Calculated properties

Crystal  Space group  Case  Theory  Remark  ²⁹Si Fermi contact term [MHz]  Anisotropic part b of the silicon-29 hyperfine interaction (where A∥ = a + 2b) [MHz]
beta-silicon nitride  #176  H in an interstitial position next to P at the Si position, charge -1, spin 1/2, about C1 symmetry, nucleus: Si with 4 N at 1.74 to 1.75 Å, 3.0 Å from the atom with the most spin  DD-PBE0 on HSE06 geometries  this charge is never the stable one; the isotropic part lacks core polarization  -33.2  -1.69
c-silicon  -  C in an interstitial position, charge +1, spin 1/2, about C2v symmetry, nucleus: Si with 1 C at 1.77 Å and 2 Si at 2.29 Å, 1.77 Å from the atom with the most spin  PBEsol on HSE06 geometries  another electronic state than HSE06's; the isotropic part lacks core polarization  8.70  -0.04